Computed values

r2SCAN gives the Rh vacancy at the intrinsic stacking fault on (111) in Rh in Fm-3m (remark: not checked against measurements) a segregation energy (on the site nearest the fault plane, negative if bound) of -0.263 eV. r²SCAN on r²SCAN+rVV10 geometries gives a Hf atom (bonded to 4 I, and to O and 2 Ir of the surface) of intact adsorbed HfI4 on O-covered Ir(111) (0.25 ML, fcc sites, 2×2) (coverage 0.98 per nm²) (remark: partly dissociated, with a bond stretched by over 18%; at best metastable, as a reacted form is lower; a bond of the surface opens) a Bader charge of Hf (ground state) of 2.05 e, a Bader charge of Hf (with the core hole, counting its charge) of 1.83 e and an adsorbate's gain of Bader electrons with the core hole (which overstates the charge transfer) of 1.06. rev-vdW-DF2//r²SCAN+rVV10 gives the reaction Mo(C6H6)2 → C12H11Mo* + H* (by C-H scission) on clean (110) surface of tungsten (1.13 nm² cell) (remark: not checked against measurements; a structure isn't fully relaxed) a reaction energy (from the separated reactants to the adsorbed products, with the surface annealed) of -4.36 eV. rev-vdW-DF2 predicts that SiH on Mo(110) with 6.2 preadsorbed Br atoms per nm² (1.12 nm² cell) has a shortest bond from adsorbate Si to surface Mo of 2.45 Å and a Si-H bond length within the adsorbate of 1.50 Å. scalar-relativistic r²SCAN predicts that an isolated neutral Ar–Pd atom pair (lowest electronic state found, relative to the separate atoms) (remark: not checked against measurements) has an interaction energy (2 Å apart) of 0.644 eV, an interaction energy (2.2 Å apart) of -0.013 eV and an interaction energy (2.4 Å apart) of -0.188 eV. rev-vdW-DF2 gives the reaction Co(tmeda)Cl* → Co(tmeda)* + Cl* on Co/Si-terminated CoSi(100) (tmeda: tetramethylethylenediamine) (remark: this method puts whole depositions too far uphill) a reaction energy (each species adsorbed separately) of 0.52 eV. LAK on r²SCAN geometries predicts that an O atom (neighbours Ga at 1.90 Å (which has 4 O), Ga at 1.90 Å (4 O), Ga at 1.92 Å (3 O); 2.55 Å from the defect) at an O vacancy (charge +1; the missing O was bonded to 1 In, 1 Ga and 1 Zn; nearest metals Ga at 1.9 Å, Zn at 2.3 Å, In at 2.5 Å, Ga at 3.2 Å and Zn at 3.2 Å) in amorphous In-Ga-Zn oxide (In:Ga:Zn = 1:2:1) (remark: not checked against measurements; a learned potential made the glass; this form is never the stable one in HSE06) has an isotropic ¹⁷O hyperfine coupling of -103 MHz, a principal ¹⁷O hyperfine value (smallest in size) of -93.0 MHz, a principal ¹⁷O hyperfine value (middle in size) of -94.0 MHz and a principal ¹⁷O hyperfine value (largest in size) of -123 MHz. BEEF-vdW on rev-vdW-DF2 geometries gives an ordered monolayer of the amine C10H6F17N (R-NH2 → RNH2*, R = 1H,1H,2H,2H-perfluorodecyl) on uncoated Cu$_2$O(111) substrate (3.23 molecules per nm², 1 per cell) (remark: not checked against measurements; a non-stoichiometric surface may be more stable; includes a rearrangement of the surface) a reaction energy per molecule (from the uncoated surface and the gas, negative if favourable) of -2.28 eV.